First-principles data

Cl–Si–Si–H dimers at −1% strain was studied in VASP (PBE, half hole), where its left-atom Si 2p core level shift equals 0.87 eV and its Si 2p chemical shift for the right-hand atom equals 0.24 eV. Within r2SCAN, Si: the Si(001) surface with 3 P and 3 H added, and 2 Si removed, structure c1f987 is found to have an energy relative to the initial configuration of -3.78 eV. Within PBE, Be₂IrB₂ [I4/mmm, No. 139] is found to have a formation energy of 0.1 eV/atom. Within HSE06, SnYSbO₆ [Pna2₁, No. 33] is found to have a theoretical energy gap of 4.2 eV. the Ag₃Pd layer on the (111) face of silver held at 40 °C was studied in RPBE energies in a Boltzmann average over cells with 0 to 3 CO, where its surface coverage of adsorbed CO equals 0.25 ML. Within r2SCAN+rVV10, the (0001) surface plane of calcium iodide [P3̄m1, No. 164] is found to have an E_vac − E_VBM of 7.0 eV. Within B3LYP-D3(BJ) energies with OrbMol vibrations in transition-state theory and a hole-coating simulation, TDMAT at 150 °C is found to have a log10 of the fractional coverage θ on the less reactive surface of -4.04. Within HSE06, silver sulfide [Cmcm, No. 63] is found to have a theoretical energy gap of 1.7 eV. When Ag2S (P21/c) is measured, the band gap is 1.1 eV. Within r2SCAN, TlPd [Pm3̄m, No. 221] is found to have a mean atomic volume of 19 A^3/atom. Ac₂Ce₂O₇ [Fd3̄m, No. 227] was studied in r2SCAN, where its mean atomic volume equals 17 A^3/atom. Within r2SCAN, Mg10Pd9Au2 [P-3] is found to have a mean atomic volume of 16 A^3/atom. Within r2SCAN, the (0001) surface plane of Cu₂Th₃BaGe₄ [R3̄m, No. 166] (another cut) is found to have an E_surf of 1.1 J m⁻². InAsO4 [I41/a] was studied in r2SCAN+rVV10, where its density equals 6.52 g/cm³ and its crystal binding energy relative to isolated atoms equals 4.50 eV/atom. Within rev-vdW-DF2, 1T-zirconium disulfide is found to have a density of 3.83 g/cm³ and a decomposition energy (negative if stable) of -40 meV atom⁻¹. In the lab, it shows a density of 3.87 g/cm³ (C6 (CdI2 type), 298 K). Within r2SCAN, Cd₃MgCl₈ [R3̄m, No. 166] is found to have a formation energy of -1.6 eV/atom. Within PBE, the (101) surface plane of Pd₂B [I4/mcm, No. 140] (remark: perhaps lowered by a distortion) is found to have an E_surf of 1.2 J m⁻². Within VASP (PBEsol with hybrid band edges), Ge, doped with 10^16.1 cm⁻³ Ga, grown at 580 °C is found to have a log10 p (cm^-3) of 16.10 and an acceptor transition level relative to the VBM of 0.00817 eV. Within r2SCAN, ZrCa₆O₈ [Fm3̄m, No. 225] is found to have a formation energy of -3.3 eV/atom. The (001) surface plane of Ru₂AcSi₂ [I4/mmm, No. 139] (another cut) was studied in PBE, where its E_surf equals 1.3 J m⁻². TaPbF₇ [C2/c, No. 15] was studied in r2SCAN, where its density equals 5.51 g/cm³ and its crystal binding energy relative to isolated atoms equals 5.08 eV/atom. Within r2SCAN, Al₂BaSi₂ [I4/mmm, No. 139] is found to have a density of 3.57 g/cm³, a decomposition energy (negative if stable) of 12 meV atom⁻¹, a crystal binding energy relative to isolated atoms of 4.07 eV/atom and a DOS at the Fermi level of 0.19 per eV per atom. Within VASP (PBE, half hole), Cl–Si(O)–Si–Br dimers at +1% strain is found to have a Si 2p chemical shift for the right-hand atom of 0.54 eV. CuGaO₂ with 10^20.7 magnesium dopant atoms per cubic centimetre, synthesized at 650 °C with the anion share set to 0.6 and the copper share to 1 was studied in our DFT code (r2SCAN), where its log10 p (cm^-3) equals 19.36 and its log10 of the compensating charge density in e/cm³ equals 12.23. orthorhombic perovskite calcium hafnate was studied in r2SCAN, where its net magnetic moment μ equals 0.0 Bohr magnetons per atom. NbTeSe [P3m1, No. 156] was studied in optB86b-vdW, where its density equals 6.92 g/cm³, its decomposition energy (negative if stable) equals 49 meV atom⁻¹ and its DOS at the Fermi level equals 0.74 per eV per atom. CuScO₂ with 10^17.5 magnesium dopant atoms per cubic centimetre, synthesized at 550 °C with the anion share set to 0.8 and the copper share to 1 was studied in HSE06 with PBEsol spin-orbit and vibrational shifts, where its acceptor transition level relative to the VBM equals 0.256 eV. H3C–Si–CH2–Si(NH)(O)–F dimers at +1.5% strain was studied in PBE, where its ΔE(strain + steric) equals 1.24 eV per dimer and its electron removal energy equals 4.61 eV. Within HSE06, +1%-strained (111)-oriented diamond with a mixed 2:1 fluorine/hydrogen termination is found to have an ionization potential (IP) of 7.30 eV and an electron affinity of 2.05 eV. C15 Laves phase Rh₂Ba was studied in PBE, where its mean atomic volume equals 21 A^3/atom. Ga₂Ru₂LaB [P4/mmm, No. 123] was studied in r2SCAN+rVV10, where its formation energy equals -0.7 eV/atom. The (112̄1) surface plane of Ru₃ThB₂ [P6/mmm, No. 191] was studied in r2SCAN, where its E_surf equals 2.1 J m⁻². Within r2SCAN, La₂LiHO₃ [Immm, No. 71] is found to have a mean atomic volume of 12 A^3/atom.